At the r2SCAN meta-GGA level, the (10-12) surface of Zn2CoMn9N12 (P-3m1) shows a surface energy σ of 1.41 J/m2.

At the r2SCAN meta-GGA level, barium zinc sulfide (BaZn₃S₄) (I4̄2m) shows a calculated smallest direct gap of 1.41 eV.

At the HSE06 hybrid DFT level, ordered Ga₀.₂₅Al₀.₇₅N (P6₃mc) shows an average volume per atom of 10.6 A^3/atom.

At the r2SCAN meta-GGA level, zirconium tin oxide (ZrSn₂O₆) (Pbcn) shows a fully quasi-harmonic mean linear thermal expansivity at T = 300 K computed with r2SCAN of 3.3 ppm/°C and a fraction of the positive contribution to thermal expansion canceled by modes with negative Grüneisen parameters at 300 K (r2SCAN) of 14 %.

According to HSE06 hybrid DFT, silver palladium platinum sulfide (Ag₂PdPtS₄) (C2/m) has an average volume per atom of 20.7 A^3/atom.

According to r2SCAN meta-GGA, AgHgZnInS₄ (I4̄) has a shear modulus of 19 GPa and an E-modulus of 51 GPa.

At the Boltzmann equation in PET-MAD, on a structure that the potential relaxed and DFT didn't level, La₂Si₂O₇ (P2₁/c) (temperature: 300) shows a relative weight of the Wigner coherence term in κ_lat at 300 K (BTE with an ML interatomic potential) of 40.89 %, a four-phonon scattering fraction for heat-carrying phonons at 300 K (BTE, MLIP) of 12.4 %, a phonon mean free path at 50% cumulative lattice thermal conductivity at 300 K (BTE, machine-learning potential) of 5.4 nm, a BTE-calculated a-axis lattice thermal conductivity κ_L at T = 300 K using a machine learning potential (MLP) of 0.94 W m⁻¹ K⁻¹, a lattice contribution to the thermal conductivity along b at 300 K (Boltzmann transport, ML interatomic potential) of 1.06 W m⁻¹ K⁻¹ and a c-axis lattice thermal conductivity at 300 K from the Boltzmann transport equation with a machine-learned potential of 1.29 W m⁻¹ K⁻¹.

According to DFT (PBEsol), the (01-12) surface of Y2Cu3Zn8Ga6 (R-3m) has a surface energy σ of 1.14 J/m2.

At the r2SCAN with independent particles and HSE06's gap, at long wavelengths level, 3C-SiC (F-43m) (gap: HSE06, wavelength: 589, thickness: 500) shows a static refractive index in the independent-particle approximation of 2.47 and an IPA birefringence Δn(0) in the static limit of 0.000. In experiments on SiC (F-43m), the refractive index is 2.64 (3C, at 620 nm, 293 K). In experiments on SiC (phase not stated), the size of the birefringence is 0.043 (visible).

According to r2SCAN meta-GGA, barium aluminum antimonide (Ba₃Al₂Sb₄) (Fdd2) has a shear modulus of 18 GPa and an E-modulus of 46 GPa.

At the r2SCAN meta-GGA level, GdLu3O6 (R3) (remark: the magnetic order is undecided) shows a magnetic moment per atom of 0.70 μB/atom.

At the r2SCAN meta-GGA level, Ni₂AsSe (P6̄m2) (spin-orbit: if heavy) shows a r2SCAN resistivity of a square wire of width 8 nm at 300 K, including any spin-orbit correction of 36.0 uOhm cm.